Computed values

Within PBEsol+DMFT, cubic SnZnRhIr (space group F4̄3m, #216) is found to have a largest long-lived d-shell local moment in the paramagnetic state of 0.090 μ_B, a largest unscreened (instantaneous) d-shell local moment of 1.095 μ_B and a m*/m_band of 1.070.
Fe2Ni7 (space group P-62m) was studied in PBEsol+DMFT, where its largest long-lived d-shell local moment in the paramagnetic state equals 2.371 μ_B and its largest unscreened (instantaneous) d-shell local moment equals 2.660 μ_B.
Within PBEsol+DMFT, tetragonal Nb₂Si (space group I4/mcm, #140) is found to have a largest long-lived d-shell local moment in the paramagnetic state of 0.079 μ_B, a largest unscreened (instantaneous) d-shell local moment of 1.733 μ_B and a m*/m_band of 1.102.
NbNi4P2 (space group P42/mnm) was studied in PBEsol+DMFT, where its largest long-lived d-shell local moment in the paramagnetic state equals 0.128 μ_B, its largest unscreened (instantaneous) d-shell local moment equals 1.745 μ_B and its m*/m_band equals 1.281.
Within PBEsol+DMFT, ZrCoNiIn (space group F-43m) is found to have a largest long-lived d-shell local moment in the paramagnetic state of 0.763 μ_B, a largest unscreened (instantaneous) d-shell local moment of 1.535 μ_B and a m*/m_band of 2.139.
Within PBEsol+DMFT, a (110)-oriented surface of tetragonal AuNi₂Pt₃ (space group P4/mmm, #123) (7.7 Å thick layer) is found to have a largest long-lived d-shell local moment in the paramagnetic state of 0.567 μ_B, a largest unscreened (instantaneous) d-shell local moment of 1.078 μ_B and a m*/m_band of 1.764.
Co3PtNi2 (space group I41/amd) was studied in PBEsol+DMFT, where its largest long-lived d-shell local moment in the paramagnetic state equals 1.126 μ_B, its largest unscreened (instantaneous) d-shell local moment equals 1.720 μ_B and its m*/m_band equals 2.676.
hexagonal CuTi₆Se₂ (space group P6̄2m, #189) was studied in PBEsol+DMFT, where its largest long-lived d-shell local moment in the paramagnetic state equals 0.145 μ_B, its largest unscreened (instantaneous) d-shell local moment equals 1.664 μ_B and its m*/m_band equals 1.216.
A Pt-on-Ti substitution (Pt_Ti) in ilmenite-type TiNiO₃ (site fraction 1/8) was studied in PBEsol+DMFT, where its largest long-lived d-shell local moment in the paramagnetic state equals 1.870 μ_B and its largest unscreened (instantaneous) d-shell local moment equals 1.907 μ_B.
D019 Fe3Ge (space group P63/mmc) was studied in PBEsol+DMFT, where its largest long-lived d-shell local moment in the paramagnetic state equals 1.322 μ_B, its largest unscreened (instantaneous) d-shell local moment equals 2.110 μ_B and its m*/m_band equals 3.300.
Within PBEsol+DMFT, a Ga-on-Si substitution (Ga_Si) in tetragonal Mn₂LaBSi₂ (space group P4/mmm, #123) (site fraction 1/8) is found to have a largest long-lived d-shell local moment in the paramagnetic state of 0.745 μ_B and a largest unscreened (instantaneous) d-shell local moment of 2.006 μ_B.
Within PBEsol+DMFT, rhombohedral MnPbAg₂Cl₆ (space group R3̄, #148) is found to have a largest long-lived d-shell local moment in the paramagnetic state of 4.871 μ_B and a largest unscreened (instantaneous) d-shell local moment of 4.884 μ_B.
cubic Al₂Co (space group Fm3̄m, #225) was studied in PBEsol+DMFT, where its largest long-lived d-shell local moment in the paramagnetic state equals 0.131 μ_B, its largest unscreened (instantaneous) d-shell local moment equals 1.304 μ_B and its m*/m_band equals 1.256.
Within PBEsol+DMFT, a slab model of the (0001) surface of Ru₂Mo (about 13 Å thick, with iron in place of the outermost ruthenium) is found to have a largest long-lived d-shell local moment in the paramagnetic state of 2.267 μ_B and a largest unscreened (instantaneous) d-shell local moment of 2.624 μ_B.
Within PBEsol+DMFT, the (001) surface of Sr2CuP2O8 (space group C2/m) (12.6 Å film) (remark: not the ground state) is found to have a largest long-lived d-shell local moment in the paramagnetic state of 0.856 μ_B and a largest unscreened (instantaneous) d-shell local moment of 0.937 μ_B.
Within PBEsol+DMFT, a (100)-oriented surface of orthorhombic IrCr (space group Cmmm, #65) (8.6 Å thick layer) is found to have a largest long-lived d-shell local moment in the paramagnetic state of 3.856 μ_B and a largest unscreened (instantaneous) d-shell local moment of 4.044 μ_B.